Calculated properties

compound & symmetry & theory & remark & result \\
\hline
RbKNiF5 & Cmcm & r2SCAN meta-GGA & - & maximum site-projected spin moment 0.860 Bohr magnetons \\
InGaO3 & Cm & GGA-PBE & doubtful & hole effective mass (harmonic mean over directions) 2.598 m_0 \\